Simulation summary

Crystal; Symmetry; Case; Functional; Remark; Result
Sc4NiPt2Pd; R-3m, no. 166; -; mBEEF; -; density of electronic states g(E) within roughly 0.2 eV on either side of the Fermi level 0.598 states/eV per atom
rock-salt ZrN; Fm-3m, no. 225; -; WC; -; "density of electronic states g(E) within roughly 0.2 eV on either side of the Fermi level 0.334 states/eV per atom; average electron speed at the Fermi level 10.16 10⁵ m/s"
Fe2C; I4/mcm, no. 140; under an applied pressure of 8 GPa; BLYP; -; "density of electronic states g(E) within roughly 0.2 eV on either side of the Fermi level 0.813 states/eV per atom; spin polarisation of the electronic states near the Fermi level -32.63 %; highest spin moment of any atom 1.686 μ_B"
TaMo3Pt2Co2; Fmm2, no. 42; -; DFT-HSE06; doubtful: the k-mesh, or the interpolation on it, may be too coarse; density of electronic states g(E) within roughly 0.2 eV on either side of the Fermi level 0.317 states/eV per atom
ordered NiGe0.5Si0.5; P21/m, no. 11; -; DFT-r2SCAN; -; density of electronic states g(E) within roughly 0.2 eV on either side of the Fermi level 0.262 states/eV per atom
CrSi; P21/c; -1% uniaxial strain along [100]; DFT-r2SCAN; -; "density of electronic states g(E) within roughly 0.2 eV on either side of the Fermi level 0.606 states/eV per atom; elastic strain energy 1.366 meV atom⁻¹; uniaxial stress (tension positive) -3.888 GPa"
MnB4; Pnnm, no. 58; [100] axis strained uniaxially by +0.75%; DFT-r2SCAN; -; "density of electronic states g(E) within roughly 0.2 eV on either side of the Fermi level 0.115 states/eV per atom; spin polarisation of the electronic states near the Fermi level -20.06 %; highest spin moment of any atom 0.707 μ_B; elastic strain energy 0.617 meV atom⁻¹; uniaxial stress (tension positive) 3.858 GPa"
Y3C2; R-3m, no. 166; with the lattice vectors of Y3O2; DFT (LDA); -; density of electronic states g(E) within roughly 0.2 eV on either side of the Fermi level 0.556 states/eV per atom
Ti3WAl2; P4/mmm, no. 123; -; revTPSS; -; density of electronic states g(E) within roughly 0.2 eV on either side of the Fermi level 0.655 states/eV per atom
ordered Sr0.25Ba0.75Au; P3m1, no. 156; -; DFT-HSE06; -; "density of electronic states g(E) within roughly 0.2 eV on either side of the Fermi level 0.466 states/eV per atom; arithmetic mean of the Voigt and Reuss shear moduli 6.54 GPa; polycrystalline Young's modulus (Hill) 17.65 GPa; elastic tensor component C11 47.06 GPa; elastic tensor component C12 31.47 GPa; elastic tensor component C13 8.37 GPa"
Ti3Ni2Zn; P4/mmm; +2.25% shear strain between [001] and [110]; mBEEF; -; density of electronic states g(E) within roughly 0.2 eV on either side of the Fermi level 1.241 states/eV per atom
HfAlGa2; P4/mmm, no. 123; -; DFT (LDA); -; "density of electronic states g(E) within roughly 0.2 eV on either side of the Fermi level 0.424 states/eV per atom; average electron speed at the Fermi level 7.735 10⁵ m/s"
ZrNi2Si2; I4/mmm, no. 139; (001) in-plane biaxial strain of -1%; DFT-PBEsol; -; "density of electronic states g(E) within roughly 0.2 eV on either side of the Fermi level 0.630 states/eV per atom; elastic strain energy 2.046 meV atom⁻¹; mean in-plane normal stress in the tension-positive convention -2.424 GPa"
Ta4Mn; I4/m; -; HISS; -; density of electronic states g(E) within roughly 0.2 eV on either side of the Fermi level 0.479 states/eV per atom
Mn4CoPtNi4; P4/m; +1% biaxial strain in the (001) plane; DFT-HSE06; not the ground state; "density of electronic states g(E) within roughly 0.2 eV on either side of the Fermi level 0.350 states/eV per atom; spin polarisation of the electronic states near the Fermi level -32.34 %; highest spin moment of any atom 3.919 μ_B"
YGe3; Cmcm; at 2 GPa; DFT-r2SCAN; -; density of electronic states g(E) within roughly 0.2 eV on either side of the Fermi level 0.282 states/eV per atom
LaOs2Cd2C; P4/mmm; -; DFT-r2SCAN; -; density of electronic states g(E) within roughly 0.2 eV on either side of the Fermi level 0.627 states/eV per atom
FeRh3Al2; P4/mmm; -2.4% biaxial strain in the (001) plane, other dimensions held; DFT (LDA); -; "density of electronic states g(E) within roughly 0.2 eV on either side of the Fermi level 0.467 states/eV per atom; spin polarisation of the electronic states near the Fermi level -55.42 %; highest spin moment of any atom 2.880 μ_B; orbital contribution to the magnetic moment of the most magnetic element 0.066 μ_B; elastic strain energy 24.12 meV atom⁻¹; mean in-plane normal stress in the tension-positive convention -13.32 GPa"
Au6AgAl2; Fmmm; -; HSE12s; -; density of electronic states g(E) within roughly 0.2 eV on either side of the Fermi level 0.216 states/eV per atom
InGa3As3Bi; R3m, no. 160; -; r²SCAN-L; -; density of electronic states g(E) within roughly 0.2 eV on either side of the Fermi level 0.149 states/eV per atom
hexagonal ZrO; P-62m; +0.5% biaxial strain in the (0001) plane; MGGAC; -; density of electronic states g(E) within roughly 0.2 eV on either side of the Fermi level 0.024 states/eV per atom
MnIrCoSn; F-43m, no. 216; -; MS0; -; "density of electronic states g(E) within roughly 0.2 eV on either side of the Fermi level 0.311 states/eV per atom; average electron speed at the Fermi level 5.604 10⁵ m/s; spin polarisation of the electronic states near the Fermi level 63.17 %; highest spin moment of any atom 3.584 μ_B"
CoNiW2P4; P-3m1, no. 164; under +4.5% shear between [0001] and [1-100]; DFT-r2SCAN; -; "density of electronic states g(E) within roughly 0.2 eV on either side of the Fermi level 0.309 states/eV per atom; elastic strain energy 13.79 meV atom⁻¹; shearing stress (τ) 7.476 GPa"
RuSi; Fm-3m; -; DFT (LDA); -; density of electronic states g(E) within roughly 0.2 eV on either side of the Fermi level 0.410 states/eV per atom